Calculated properties

## a free-standing (011) film of 8 cation layers cut from polar orthorhombic (Pca21) Hf0.5Zr0.5O2, polar axis c, Hf and Zr in alternate planes, 1×2 cell, with 3 × (OH⁻ added on the positive face and H⁺ added on the negative face) per 75 Å² cell
r²SCAN+rVV10 results
remark: not checked against measurements; it may have no barrier to the lower form; sensitive to the arrangement of H; only metastable
vacuum level at the polarization's positive face minus that at its negative face: -0.19 eV

## Pca2_1 HfO2 (111) slab in vacuum (4 cation layers), polar along c, each face carrying 4 H2O per 45 Å² cell, with 1 H⁺ fewer on the positive face and 1 more on the negative face
r²SCAN+rVV10 results
remark: not checked against measurements; some molecules are loosely bound and turn easily; sensitive to the arrangement of H
vacuum level at the polarization's positive face minus that at its negative face: 0.85 eV